Calculated properties

With r2SCAN, we obtain for Ag on Ti's site at the top of the slip by 1/3[-12-10] on (10-10) in Ti (P63/mmc) (remark: this method probably overstates the magnetism) a magnetic moment of the silver atom on the lattice site closest to the fault of 0.03 μ_B and a magnetic moment of the silver atom at a site remote from the fault plane of 0.00 μ_B. With r2SCAN, we obtain for migration of the Ag interstitial in Al1 C1 V2 (P63/mmc, #194) a local magnetic moment on Ag in the most stable configuration of 0 μ_B, a relaxation volume in the lowest-energy state of 19.5 Å3, a shortest Ag–Al interatomic distance in the most stable configuration of 2.23 Å and a shortest Ag–V interatomic distance in the most stable configuration of 2.74 Å. Calculations on an added Ag atom in B2 Ta1 (P6/mmm, #191) (having replaced one B by kick-out, that B pushed off its site) with r2SCAN yield an atomic magnetic moment of silver of 0 μ_B, a defect relaxation volume of 26.4 Å3, a closest Ag-B contact of 2.03 Å and a closest Ag-Ta contact of 2.61 Å.